Computed values

At the PBE0-D3(BJ)/SMD//B3LYP-D4 with no outer waters level, the aqueous conversion of [Cd(C2H3O2)(OH)(H2O)3] (distorted trigonal bipyramidal, singlet, ligand bound by 1 carboxyl O) to [Cd(C2H3O2)(OH)(H2O)2] (trigonal bipyramidal, singlet, ligand bound by 2 carboxyl O) (balanced by liquid water; ligand, in any protonation state: acetate) (remark: not checked against measurements) shows a standard Gibbs energy change at 25 °C of -5.2 kJ mol⁻¹.